BaHCl in P4/nmm / HSE / net magnetic moment μ 0.00 μ_B/atom
TaPd5 in Cmmm, No. 65 / r²SCAN / net magnetic moment μ 0.00 μ_B/atom
Ba2NiRuO6 in P6_3/mmc, No. 194 / r²SCAN / net magnetic moment μ 0.00 μ_B/atom
NdTiGe in P4/nmm, No. 129 / r²SCAN (remark: 4f moments left out; the magnetic order is undecided) / net magnetic moment μ 0.55 μ_B/atom
La2Mn2Co15 in R-3m, No. 166 / r²SCAN / net magnetic moment μ 1.66 μ_B/atom
La2Ir2Sn in C2/c, No. 15 / r²SCAN / net magnetic moment μ 0.00 μ_B/atom
Ni2CuSn in Fm-3m / r²SCAN / net magnetic moment μ 0.00 μ_B/atom
hcp Sc in P63/mmc / rev-vdW-DF2 / net magnetic moment μ 0.00 μ_B/atom
ScCu2 in I4/mmm, No. 139 / r²SCAN / net magnetic moment μ 0.00 μ_B/atom
LiCaAlN2 in P2_1/c, No. 14 / r2SCANh / net magnetic moment μ 0.00 μ_B/atom
Sc6OsO12 in R-3, No. 148 / r²SCAN (remark: the magnetic order is undecided) / net magnetic moment μ 0.11 μ_B/atom
Gd3InO6 in Ia-3, No. 206 / r²SCAN / net magnetic moment μ 0.00 μ_B/atom